Computed values

crystal; symmetry; case; theory; result
monoclinic La2FeCoO6; No. 15; -; PET-OMat-S (machine-learned potential); "transverse speed of sound in a polycrystal 3.050 km/s; elastic Debye temperature 445.0 K"
SnGeSb2Te5; Cm; +2% biaxial strain in the (010) plane; HSE06 hybrid DFT; calculated band gap 0.00 eV